compound  case  theory  remark  result
initially bare m-HfO2(-111) at an oxygen replacement density of 5.3 nm⁻², with 2 Br taking the place of each O  reaction O(surface) + 2 HBr(g) → 2 Br(surface) + H2O(g), in-plane supercell area: 1.31 nm2  (RPA+rSE)@PBEsol//r²SCAN+rVV10  not checked against measurements; a rebuilt layer, which a real surface needn't reach; rSE may overbind here  coverage-averaged reaction energy, 0 → this coverage -0.84 eV
O/Ge(100), coverage 9.4 O nm⁻², adsorbed on the clean p(2×2) buckled-dimer reconstruction  reaction O(g) → O(surface), in-plane supercell area: 1.28 nm2  RPBE//r²SCAN+rVV10  r2SCAN+rVV10 missed its lab check on metals; a rebuilt layer, which a real surface needn't reach  coverage-averaged reaction energy, 0 → this coverage -5.26 eV
anatase TiO2(001) with 4.7 terminal OH nm⁻², after Br substitution of 3.1 OH nm⁻²  reaction OH(surface) + 1/2 Br2(g) → Br(surface) + 1/2 O2(g) + 1/2 H2(g), in-plane supercell area: 1.28 nm2  rev-vdW-DF2//r²SCAN+rVV10  not checked against measurements  coverage-averaged reaction energy, 0 → this coverage 1.92 eV
Br/Cu(111) with 13.7 Br atoms nm⁻² adsorbed on the originally clean surface  reaction Br(g) → Br(surface), in-plane supercell area: 0.66 nm2  r²SCAN+rVV10  this method missed its lab check; a rebuilt layer, which a real surface needn't reach  coverage-averaged reaction energy, 0 → this coverage -2.54 eV
N/Al(111) with 14.5 N atoms nm⁻² adsorbed on the originally clean surface  reaction 1/2 N2(g) → N(surface), in-plane supercell area: 0.83 nm2  RPBE//r²SCAN+rVV10  r2SCAN+rVV10 missed its lab check; a rebuilt layer, which a real surface needn't reach  coverage-averaged reaction energy, 0 → this coverage -1.44 eV; mean reaction energy between 10.9 nm⁻² and this coverage -1.88 eV
hydroxylated α-Al2O3(0001), with 15.3 bridging OH per nm², after replacing 0.7 OH per nm² by Br  reaction OH(surface) + 1/2 Br2(g) → Br(surface) + 1/2 O2(g) + 1/2 H2(g), 1.37 nm² cell  HSE06//r²SCAN+rVV10  not checked against measurements  coverage-averaged reaction energy, 0 → this coverage 2.36 eV
initially bare bixbyite In2O3(111), after replacing 0.6 O per nm² by S  reaction O(surface) + H2S(g) → S(surface) + H2O(g), in-plane supercell area: 1.78 nm2  HSE06//r²SCAN+rVV10  not checked against measurements  coverage-averaged reaction energy, 0 → this coverage -1.48 eV
initially bare Si0.5Ge0.5(100), with buckled dimers (p(2×2)), after adsorbing 3.3 Br per nm²  reaction HBr(g) → Br(surface) + 1/2 H2(g), in-plane supercell area: 1.23 nm2  r²SCAN+rVV10  this method missed its lab check on metals; one random arrangement of the alloy  coverage-averaged reaction energy, 0 → this coverage -1.73 eV
clean TiN(100) surface after uptake of 11.2 Br atoms/nm²  reaction Br(g) → Br(surface), in-plane supercell area: 0.71 nm2  r²SCAN+rVV10  not checked against measurements; a rebuilt layer, which a real surface needn't reach  coverage-averaged reaction energy, 0 → this coverage -2.77 eV
N/Ru(0001) with 4.0 N atoms nm⁻² adsorbed on the originally clean surface  reaction NH3(g) → N(surface) + 3/2 H2(g), in-plane supercell area: 0.76 nm2  RPBE//r²SCAN+rVV10  r2SCAN+rVV10 missed its lab check  coverage-averaged reaction energy, 0 → this coverage 0.18 eV
initially bare monoclinic ZrO2(-111), after replacing 3.0 O per nm² by 2 F each  reaction O(surface) + F2(g) → 2 F(surface) + 1/2 O2(g), 1.33 nm² cell  rev-vdW-DF2//r²SCAN+rVV10  not checked against measurements  coverage-averaged reaction energy, 0 → this coverage -5.07 eV
Si(111)-Cl surface with 6.9 nm⁻² of additional adsorbed Cl on top of one Cl per top Si atom  reaction HCl(g) → Cl(surface) + 1/2 H2(g), in-plane supercell area: 1.15 nm2  HSE06//r²SCAN+rVV10  r2SCAN+rVV10 missed its lab check on metals; a rebuilt layer, which a real surface needn't reach  coverage-averaged reaction energy, 0 → this coverage -0.09 eV
S/Ni(100) with 12.5 S atoms nm⁻² adsorbed on the originally clean surface  reaction S(g) → S(surface), in-plane supercell area: 0.96 nm2  rev-vdW-DF2//r²SCAN+rVV10  r2SCAN+rVV10 missed its lab check; a rebuilt layer, which a real surface needn't reach; its electronic state is in doubt; this coverage is unstable against its neighbours, or a lower structure was missed  coverage-averaged reaction energy, 0 → this coverage -4.89 eV
HF-adsorbed β-Si3N4(10-10) (3.0 molecules/nm², initially bare)  reaction HF(g) → HF(surface, split or whole), in-plane supercell area: 1.32 nm2  rev-vdW-DF2//r²SCAN+rVV10  not checked against measurements; a rebuilt layer, which a real surface needn't reach  coverage-averaged reaction energy, 0 → this coverage -4.50 eV; mean reaction energy between 2.3 nm⁻² and this coverage -4.23 eV
4H-SiC(0001), with one H on each top Si atom, after adsorbing 12.2 O per nm²  reaction H2O(g) → O(surface) + H2(g), in-plane supercell area: 0.98 nm2  rev-vdW-DF2//r²SCAN+rVV10  r2SCAN+rVV10 missed its lab check on metals; a rebuilt layer, which a real surface needn't reach; on the hexagonally stacked one of this polytype's two terraces  coverage-averaged reaction energy, 0 → this coverage -1.81 eV